Computed values

diamond cubic Si in Fd-3m, vacancy of Si next to interstitial O, charge +1, spin 1/2, about C2v symmetry, nucleus: Si with 4 Si at 2.35 to 2.38 Å, 3.63 Å from the atom with the most spin, mean of 2 alike by PBEsol on HSE06 geometries (remark: another electronic state than HSE06's) -> Voronoi spin population of the atom 0.010 electrons